## CaAuAl2 (space group Cmcm), (001) surface, 14.0 Å film
PBEsol results
surface energy γ: 1.44 J m-2

## Hg1 Mg1 Te4 Zn2 (space group R3m, No. 160), neutral Zn-on-Mg antisite, 32-atom cell, from the pure elements
PET-OMat-S (machine-learned potential) results
E_form: 0.80 eV

## (101)-oriented Cu4 Pd5 V1 surface (space group P4/mmm, No. 123), 11.8 Å film
EV93 results
magnetic moment per atom: 0.15 μB per atom

## PdPt4Ag3 (space group Amm2)
HSE06 results
remark: doubtful: it includes the strain energy of another functional's geometry
ΔH_f: -0.06 eV/atom

## (010)-oriented Ir3 Mg2 Zr1 surface (space group Cmmm, No. 65), 20.1 Å film
HSE06 results
remark: doubtful: it includes the strain energy of another functional's geometry
surface energy γ: 2.42 J m-2

## Ta2Ru3 (space group I4/mmm)
revTPSS results
N(E) within ~0.4 eV of E_F: 0.674 states/eV per atom

## Cu1 Rh1 S4 Si1 (space group Imma, No. 74), neutral native Si interstitial, 56-atom cell, from the pure elements
LDA results
remark: doubtful: it includes the strain energy of another functional's geometry
E_form: 2.21 eV

## Ca5Si2Bi (space group Fmmm), neutral Ca-on-Bi antisite, 32-atom cell
HSE06 results
N(E) within ~0.4 eV of E_F: 0.296 states/eV per atom

## As4 Ca3 P2 Sr3 (space group P-62m, No. 189)
r2SCAN results
average electron effective mass: 0.23 mₑ

## gamma-cuprous iodide
r2SCAN results
lattice parameter along the a axis: 6.020 angstrom
observed: a = 6.058 Å (γ, zinc blende, 298 K)

## Co1 Cr2 Te4, (001)-oriented slab, about 12 Å thick (on the ordered crystal's own axes), with Se for the outermost Te
r2SCAN results
E_vac − E_F: 4.93 eV

## ScCuOS (space group R-3m), (11-20) surface, 7.2 Å film
r2SCAN+rVV10 results
surface energy γ: 1.03 J m-2